Simulation summary

Ta8V8Fe5Co3 [P422]
functional: HSE12
near-Fermi-level density of states (DOS, window half-width ≈ 0.4 eV): 0.586 states/eV per atom
mixing energy relative to TaVCo and TaVFe in the P4/nbm structure: 7.978 meV per atom

Ti2AlC MAX phase [P63/mmc], Cl substituting for C, 1 in 8
functional: PET-MAD-S 1.6 (machine-learned potential)
substitution energy: 1.54 eV